Within r2SCAN meta-GGA, a vacant O site adjacent to Si on the In site in c-In$_{2}$O$_{3}$ is found to have a lowest obtained energy ΔE$_{min}$ at 4.78 Å defect spacing and charge +3, measured from the closest-pair configuration of 1.32 eV and a lowest obtained energy ΔE$_{min}$ at 4.98 Å defect spacing and charge +3, measured from the closest-pair configuration of 0.27 eV.